First-principles data

Crystal & Case & Functional & Remark & Desorption energy of the etch product [eV] \\
\hline
ZnF$_2$ (110) with one ZnF$_2$ unit added & reaction Zn(HCOO)2* → Zn(HCOO)2(g) at the added Zn atom (originally bonded to 5 F), 1.65 nm² cell & ωB97M-V//r2SCAN+rVV10 & not checked against measurements & 3.03 \\
α-AlF$_3$(01$\bar{1}$2) at the hexacoordinated surface site & reaction Al(PMe3)* + 3 F* → Al vacancy + AlF3(PMe3)(g) at a top Al atom (originally bonded to 6 F), 1.92 nm² cell & RPBE//r2SCAN+rVV10 & not checked against measurements; a state may be metastable & 2.70 \\
surface-fluorinated monoclinic ZrO$_2$($\bar{1}$11) (F coverage: 18.0 atoms/nm²) & reaction Zr(Me2amd)3* + F* → Zr vacancy + ZrF(Me2amd)3(g) (Me2amd = N,N'-dimethylacetamidinate) at a top Zr atom (originally bonded to 6 F; already out on the surface, 6.4 Å from its lattice site), in a rebuilt form of the surface, 1.33 nm² cell & rev-vdW-DF2//r2SCAN+rVV10 & not checked against measurements; the surface has many rebuilt forms, and lower ones may exist; the surface is metastable, as it has a lower form & 3.26 \\
SrF$_2$(111) surface & reaction Sr(C2H5)2* → Sr vacancy + Sr(C2H5)2(g) at a top Sr atom (originally bonded to 7 F), 1.29 nm² cell & r2SCAN+rVV10 & not checked against measurements & 5.97 \\
HfF4(100) & reaction Hf(OH)3* + F* → Hf vacancy + HfF(OH)3(g) at a top Hf atom (originally bonded to 6 F), 1.52 nm² cell & RPBE//r2SCAN+rVV10 & not checked against measurements & 1.46 \\
bixbyite-structure In$_2$O$_3$(111) fluorinated to 3.4 F per nm² & reaction In(OiPr)2* + F* → In vacancy + InF(OiPr)2(g) at a top In atom (originally bonded to 3 O and 3 F), 1.78 nm² cell & r2SCAN+rVV10 & not checked against measurements & 7.26 \\
β-ZrF$_4$(100) carrying one extra ZrF$_4$ formula unit & reaction Zr(tfac)3* + F* → ZrF(tfac)3(g) (tfac = trifluoroacetylacetonate) at the added Zr atom (originally bonded to 6 F), 1.54 nm² cell & HSE06-D3(BJ)//r2SCAN+rVV10 & not checked against measurements; crowded by its periodic images & 2.55 \\
CoF$_2$(110) surface & reaction Co(acac)2* → Co vacancy + Co(acac)2(g) at a top Co atom (originally bonded to 5 F), 1.25 nm² cell & rev-vdW-DF2//r2SCAN+rVV10 & not checked against measurements; another spin state is close in energy; crowded by its periodic images; its electronic state is in doubt & 2.02 \\
NiCl2(10-14) with one added NiCl2 unit & reaction Ni(NMe3)2* + 2 Cl* → NiCl2(NMe3)2(g) at the added Ni atom (originally bonded to 4 Cl), 1.44 nm² cell & RPBE//r2SCAN+rVV10 & not checked against measurements & -0.08 \\
β-PbF2(111) & reaction Pb(NMe2)* + F* → Pb vacancy + PbF(NMe2)(g) at a top Pb atom (originally bonded to 7 F), 1.35 nm² cell & RPBE//r2SCAN+rVV10 & not checked against measurements; may include a rearrangement of the surface; the vacancy's form may be peculiar to r2SCAN+rVV10 & 1.40 \\
fluorinated rutile SnO$_2$(110) (9.3 F/nm²) & reaction Sn(tfac)* + 3 F* → Sn vacancy + SnF3(tfac)(g) (tfac = trifluoroacetylacetonate) at a top Sn atom (originally bonded to 5 O and 1 F), 1.29 nm² cell & rev-vdW-DF2//r2SCAN+rVV10 & not checked against measurements; sensitive to the slab's thickness & 4.15 \\
fluorinated α-Al$_2$O$_3$(0001) with 10.2 F/nm² & reaction Al(dmae)3* → Al vacancy + Al(dmae)3(g) (dmae = 2-dimethylaminoethoxide) at a top Al atom (originally bonded to 3 F and 3 O), in a rebuilt form of the surface, 1.37 nm² cell & rev-vdW-DF2//r2SCAN+rVV10 & not checked against measurements; the surface has many rebuilt forms, and lower ones may exist & 6.47 \\
GaF$_3$(01$\bar{1}$2) surface at a six-coordinate site & reaction Ga(NMe2)* + 2 F* → Ga vacancy + GaF2(NMe2)(g) at a top Ga atom (originally bonded to 6 F), 2.01 nm² cell & ωB97M-V//r2SCAN+rVV10 & not checked against measurements; a state may be metastable & 4.45 \\
CuCl(110) surface & reaction Cu(CO)* + Cl* → Cu vacancy + CuCl(CO)(g) at a top Cu atom (originally bonded to 3 Cl), 1.60 nm² cell & rev-vdW-DF2//r2SCAN+rVV10 & not checked against measurements; the whole slab distorted, so it may not be the real surface & 1.39 \\
clean bixbyite Sc$_2$O$_3$(111) & reaction Sc(OCH3)3* + 3 H* (on O) → Sc vacancy holding 3 H + Sc(OCH3)3(g) at a top Sc atom (originally bonded to 5 O), 1.67 nm² cell & HSE06-D3(BJ)//r2SCAN+rVV10 & not checked against measurements & 6.00 \\
BaF2(111) & reaction Ba(OCH3)* + F* → Ba vacancy + BaF(OCH3)(g) at a top Ba atom (originally bonded to 7 F), 1.48 nm² cell & RPBE//r2SCAN+rVV10 & not checked against measurements & 4.04 \\
ScF$_3$(100) surface at a six-coordinate site & reaction Sc(PMe3)* + 3 F* → Sc vacancy + ScF3(PMe3)(g) at a top Sc atom (originally bonded to 6 F), 1.62 nm² cell & HSE06-D3(BJ)//r2SCAN+rVV10 & not checked against measurements; a state may be metastable; includes a rearrangement of the surface; the vacancy's form may be peculiar to r2SCAN+rVV10 & 5.00 \\